Calculated properties

Within binary-encounter-Bethe (BEB) theory on Hartree-Fock orbitals with an ωB97M-V threshold, gaseous CF3SF5 (name: trifluoromethylsulfur pentafluoride) (remark: not checked against measurements; its ionization threshold is unsure) is found to have a k$_{ion}$ (Maxwellian electrons, k$_{BT}$ = 2 eV) of 9.5e-18 m³/s, a k$_{ion}$ (Maxwellian electrons, k$_{BT}$ = 3 eV) of 1.9e-16 m³/s, a k$_{ion}$ (Maxwellian electrons, k$_{BT}$ = 5 eV) of 2.9e-15 m³/s and a k$_{ion}$ (Maxwellian electrons, k$_{BT}$ = 10 eV) of 3.1e-14 m³/s. Within binary-encounter-Bethe (BEB) theory on Hartree-Fock orbitals with an ωB97M-V threshold, gaseous Nb(OH)2 (name: dihydroxoniobium) (remark: not checked against measurements; Hartree-Fock's electronic state may differ from DFT's) is found to have a k$_{ion}$ (Maxwellian electrons, k$_{BT}$ = 2 eV) of 7.6e-16 m³/s, a k$_{ion}$ (Maxwellian electrons, k$_{BT}$ = 3 eV) of 3.8e-15 m³/s, a k$_{ion}$ (Maxwellian electrons, k$_{BT}$ = 5 eV) of 1.7e-14 m³/s and a k$_{ion}$ (Maxwellian electrons, k$_{BT}$ = 10 eV) of 7.1e-14 m³/s. Within binary-encounter-Bethe (BEB) theory on Hartree-Fock orbitals with an ωB97M-V threshold, gaseous Mo(NtBu)2(NMe2) (name: bis(tert-butylimido)(dimethylamido)molybdenum) (remark: not checked against measurements; Hartree-Fock's electronic state may differ from DFT's) is found to have a k$_{ion}$ (Maxwellian electrons, k$_{BT}$ = 2 eV) of 1.1e-15 m³/s, a k$_{ion}$ (Maxwellian electrons, k$_{BT}$ = 3 eV) of 7.3e-15 m³/s, a k$_{ion}$ (Maxwellian electrons, k$_{BT}$ = 5 eV) of 4.6e-14 m³/s and a k$_{ion}$ (Maxwellian electrons, k$_{BT}$ = 10 eV) of 2.4e-13 m³/s. gaseous Mo(MeCp) (name: (methylcyclopentadienyl)molybdenum) was studied in binary-encounter-Bethe (BEB) theory on Hartree-Fock orbitals with an ωB97M-V threshold (remark: not checked against measurements; Hartree-Fock's electronic state may differ from DFT's), where its k$_{ion}$ (Maxwellian electrons, k$_{BT}$ = 2 eV) equals 2.3e-15 m³/s, its k$_{ion}$ (Maxwellian electrons, k$_{BT}$ = 3 eV) equals 1e-14 m³/s, its k$_{ion}$ (Maxwellian electrons, k$_{BT}$ = 5 eV) equals 4.2e-14 m³/s and its k$_{ion}$ (Maxwellian electrons, k$_{BT}$ = 10 eV) equals 1.6e-13 m³/s. Within binary-encounter-Bethe (BEB) theory on Hartree-Fock orbitals with an ωB97M-V threshold, gaseous MoO2(OH)2 (name: dihydroxodioxomolybdenum) (remark: not checked against measurements; Hartree-Fock's electronic state may differ from DFT's) is found to have a k$_{ion}$ (Maxwellian electrons, k$_{BT}$ = 2 eV) of 5.9e-17 m³/s, a k$_{ion}$ (Maxwellian electrons, k$_{BT}$ = 3 eV) of 7.3e-16 m³/s, a k$_{ion}$ (Maxwellian electrons, k$_{BT}$ = 5 eV) of 6.8e-15 m³/s and a k$_{ion}$ (Maxwellian electrons, k$_{BT}$ = 10 eV) of 4.6e-14 m³/s. gaseous YH (name: yttrium monohydride) was studied in binary-encounter-Bethe (BEB) theory on Hartree-Fock orbitals with an ωB97M-V threshold (remark: not checked against measurements; Hartree-Fock's electronic state may differ from DFT's), where its k$_{ion}$ (Maxwellian electrons, k$_{BT}$ = 2 eV) equals 2.8e-15 m³/s, its k$_{ion}$ (Maxwellian electrons, k$_{BT}$ = 3 eV) equals 1.1e-14 m³/s, its k$_{ion}$ (Maxwellian electrons, k$_{BT}$ = 5 eV) equals 3.5e-14 m³/s and its k$_{ion}$ (Maxwellian electrons, k$_{BT}$ = 10 eV) equals 9.9e-14 m³/s. Within binary-encounter-Bethe (BEB) theory on Hartree-Fock orbitals with an ωB97M-V threshold, gaseous IrCl3Br (name: bromotrichloroiridium) (remark: not checked against measurements; Hartree-Fock's electronic state may differ from DFT's; a ground state's spin is unsure) is found to have a k$_{ion}$ (Maxwellian electrons, k$_{BT}$ = 2 eV) of 2.4e-16 m³/s, a k$_{ion}$ (Maxwellian electrons, k$_{BT}$ = 3 eV) of 2.5e-15 m³/s, a k$_{ion}$ (Maxwellian electrons, k$_{BT}$ = 5 eV) of 1.9e-14 m³/s and a k$_{ion}$ (Maxwellian electrons, k$_{BT}$ = 10 eV) of 1.1e-13 m³/s. gaseous SrH (name: strontium monohydride) was studied in binary-encounter-Bethe (BEB) theory on Hartree-Fock orbitals with an ωB97M-V threshold (remark: not checked against measurements), where its k$_{ion}$ (Maxwellian electrons, k$_{BT}$ = 2 eV) equals 5.1e-15 m³/s, its k$_{ion}$ (Maxwellian electrons, k$_{BT}$ = 3 eV) equals 1.6e-14 m³/s, its k$_{ion}$ (Maxwellian electrons, k$_{BT}$ = 5 eV) equals 4.7e-14 m³/s and its k$_{ion}$ (Maxwellian electrons, k$_{BT}$ = 10 eV) equals 1.1e-13 m³/s. Within binary-encounter-Bethe (BEB) theory on Hartree-Fock orbitals with an ωB97M-V threshold, gaseous GaMe3(NCMe) (name: (acetonitrile)trimethylgallium) (remark: not checked against measurements) is found to have a k$_{ion}$ (Maxwellian electrons, k$_{BT}$ = 2 eV) of 6.7e-16 m³/s, a k$_{ion}$ (Maxwellian electrons, k$_{BT}$ = 3 eV) of 4.5e-15 m³/s, a k$_{ion}$ (Maxwellian electrons, k$_{BT}$ = 5 eV) of 2.7e-14 m³/s and a k$_{ion}$ (Maxwellian electrons, k$_{BT}$ = 10 eV) of 1.3e-13 m³/s. gaseous P(OEt)2 (name: diethoxophosphorus) was studied in binary-encounter-Bethe (BEB) theory on Hartree-Fock orbitals with an ωB97M-V threshold (remark: not checked against measurements), where its k$_{ion}$ (Maxwellian electrons, k$_{BT}$ = 2 eV) equals 5.4e-16 m³/s, its k$_{ion}$ (Maxwellian electrons, k$_{BT}$ = 3 eV) equals 3.3e-15 m³/s, its k$_{ion}$ (Maxwellian electrons, k$_{BT}$ = 5 eV) equals 2e-14 m³/s and its k$_{ion}$ (Maxwellian electrons, k$_{BT}$ = 10 eV) equals 1e-13 m³/s. Within binary-encounter-Bethe (BEB) theory on Hartree-Fock orbitals with an ωB97M-V threshold, gaseous Mo(O)EtCl (name: chloro(ethyl)oxomolybdenum) (remark: not checked against measurements; Hartree-Fock's electronic state may differ from DFT's; a ground state's spin is unsure) is found to have a k$_{ion}$ (Maxwellian electrons, k$_{BT}$ = 2 eV) of 5.5e-16 m³/s, a k$_{ion}$ (Maxwellian electrons, k$_{BT}$ = 3 eV) of 3.5e-15 m³/s, a k$_{ion}$ (Maxwellian electrons, k$_{BT}$ = 5 eV) of 2e-14 m³/s and a k$_{ion}$ (Maxwellian electrons, k$_{BT}$ = 10 eV) of 1e-13 m³/s. gaseous InMe(acac) (name: (acetylacetonato)(methyl)indium) was studied in binary-encounter-Bethe (BEB) theory on Hartree-Fock orbitals with an ωB97M-V threshold (remark: not checked against measurements), where its k$_{ion}$ (Maxwellian electrons, k$_{BT}$ = 2 eV) equals 8.9e-16 m³/s, its k$_{ion}$ (Maxwellian electrons, k$_{BT}$ = 3 eV) equals 5.1e-15 m³/s, its k$_{ion}$ (Maxwellian electrons, k$_{BT}$ = 5 eV) equals 2.8e-14 m³/s and its k$_{ion}$ (Maxwellian electrons, k$_{BT}$ = 10 eV) equals 1.4e-13 m³/s. Within binary-encounter-Bethe (BEB) theory on Hartree-Fock orbitals with an ωB97M-V threshold, gaseous TaF4(NCO) (name: tetrafluoro(isocyanato)tantalum) (remark: not checked against measurements; Hartree-Fock's electronic state may differ from DFT's) is found to have a k$_{ion}$ (Maxwellian electrons, k$_{BT}$ = 2 eV) of 3.3e-17 m³/s, a k$_{ion}$ (Maxwellian electrons, k$_{BT}$ = 3 eV) of 4.5e-16 m³/s, a k$_{ion}$ (Maxwellian electrons, k$_{BT}$ = 5 eV) of 4.9e-15 m³/s and a k$_{ion}$ (Maxwellian electrons, k$_{BT}$ = 10 eV) of 4e-14 m³/s. Within binary-encounter-Bethe (BEB) theory on Hartree-Fock orbitals with an ωB97M-V threshold, gaseous NClBr2 (name: dibromochloroamine) (remark: not checked against measurements) is found to have a k$_{ion}$ (Maxwellian electrons, k$_{BT}$ = 2 eV) of 3e-16 m³/s, a k$_{ion}$ (Maxwellian electrons, k$_{BT}$ = 3 eV) of 2.6e-15 m³/s, a k$_{ion}$ (Maxwellian electrons, k$_{BT}$ = 5 eV) of 1.7e-14 m³/s and a k$_{ion}$ (Maxwellian electrons, k$_{BT}$ = 10 eV) of 8.9e-14 m³/s. Within binary-encounter-Bethe (BEB) theory on Hartree-Fock orbitals with an ωB97M-V threshold, gaseous IrO2I (name: iododioxoiridium) (remark: not checked against measurements; Hartree-Fock's electronic state may differ from DFT's) is found to have a k$_{ion}$ (Maxwellian electrons, k$_{BT}$ = 2 eV) of 2.7e-16 m³/s, a k$_{ion}$ (Maxwellian electrons, k$_{BT}$ = 3 eV) of 2.3e-15 m³/s, a k$_{ion}$ (Maxwellian electrons, k$_{BT}$ = 5 eV) of 1.5e-14 m³/s and a k$_{ion}$ (Maxwellian electrons, k$_{BT}$ = 10 eV) of 7.6e-14 m³/s. gaseous Ru(CO)3(NCMe) (name: (acetonitrile)tricarbonylruthenium) was studied in binary-encounter-Bethe (BEB) theory on Hartree-Fock orbitals with an ωB97M-V threshold (remark: not checked against measurements; Hartree-Fock's electronic state may differ from DFT's), where its k$_{ion}$ (Maxwellian electrons, k$_{BT}$ = 2 eV) equals 1e-15 m³/s, its k$_{ion}$ (Maxwellian electrons, k$_{BT}$ = 3 eV) equals 5.6e-15 m³/s, its k$_{ion}$ (Maxwellian electrons, k$_{BT}$ = 5 eV) equals 2.8e-14 m³/s and its k$_{ion}$ (Maxwellian electrons, k$_{BT}$ = 10 eV) equals 1.3e-13 m³/s.